Calculated properties

## BaBiO(BO<sub>3</sub>) [Pnma]
DFT (r2SCAN) results
calculated Kane parameter E<sub>p</sub> for the transition across the lowest direct bandgap: 0.22 eV

## wurtzite-kesterite Ag<sub>2</sub>ZnSiS<sub>4</sub>, gap: HSE06, wavelength: 589, thickness: 500
r²SCAN+rVV10 results
calculated Kane parameter E<sub>p</sub> for the transition across the lowest direct bandgap: 1.77 eV

## SrY<sub>2</sub>O<sub>4</sub> (strontium yttrium oxide) [Pnma]
DFT (r2SCAN) results
calculated Kane parameter E<sub>p</sub> for the transition across the lowest direct bandgap: 0.00 eV

## InSiS3 [P1]
r²SCAN+rVV10 results
calculated Kane parameter E<sub>p</sub> for the transition across the lowest direct bandgap: 0.59 eV

## CaBiTaO<sub>5</sub> [P2<sub>1</sub>], gap: HSE06, wavelength: 589, thickness: 500
DFT (r2SCAN) results
calculated Kane parameter E<sub>p</sub> for the transition across the lowest direct bandgap: 0.85 eV

## Gd3CuO6 [P-1]
r²SCAN+U results
calculated Kane parameter E<sub>p</sub> for the transition across the lowest direct bandgap: 0.01 eV
calculated energy of the absorption threshold above the fundamental gap: 0.41 eV
birefringence value (Δn) at λ = 589 nm: 0.688
n(589 nm): 2.46

## MgGeP<sub>2</sub> (magnesium germanium phosphide) [I-42d]
r²SCAN+rVV10 results
calculated Kane parameter E<sub>p</sub> for the transition across the lowest direct bandgap: 0.00 eV

## orthorhombic LaInO3 [Pnma]
r²SCAN+rVV10 results
calculated Kane parameter E<sub>p</sub> for the transition across the lowest direct bandgap: 0.00 eV

## SrSn<sub>3</sub>O<sub>2</sub>F<sub>10</sub> [C2/m]
DFT (r2SCAN) results
calculated Kane parameter E<sub>p</sub> for the transition across the lowest direct bandgap: 0.00 eV

## Cu<sub>2</sub>B<sub>2</sub>SeS<sub>3</sub> [C2], gap: HSE06, wavelength: 589, thickness: 500
r²SCAN+rVV10 results
calculated Kane parameter E<sub>p</sub> for the transition across the lowest direct bandgap: 0.01 eV

## HfV<sub>2</sub>O<sub>6</sub> [C2/m]
r²SCAN+U results
calculated Kane parameter E<sub>p</sub> for the transition across the lowest direct bandgap: 0.02 eV
calculated energy of the absorption threshold above the fundamental gap: 0.13 eV
birefringence value (Δn) at λ = 589 nm: 0.167
n(589 nm): 2.22

## Sb(TeO<sub>3</sub>)Cl [Pnma]
r²SCAN+rVV10 results
calculated Kane parameter E<sub>p</sub> for the transition across the lowest direct bandgap: 0.08 eV
calculated energy of the absorption threshold above the fundamental gap: 0.18 eV

## ScMoO<sub>4</sub> [P-1]
DFT (r2SCAN) results
calculated Kane parameter E<sub>p</sub> for the transition across the lowest direct bandgap: 0.19 eV

## chalcopyrite lithium indium diselenide [I-42d]
DFT (r2SCAN) results
calculated Kane parameter E<sub>p</sub> for the transition across the lowest direct bandgap: 2.67 eV

## orthorhombic Sr2Si [Pnma]
r²SCAN+rVV10 results
calculated Kane parameter E<sub>p</sub> for the transition across the lowest direct bandgap: 1.68 eV

## Ca<sub>3</sub>AlSb<sub>3</sub> [Pnma]
r²SCAN+rVV10 results
calculated Kane parameter E<sub>p</sub> for the transition across the lowest direct bandgap: 0.00 eV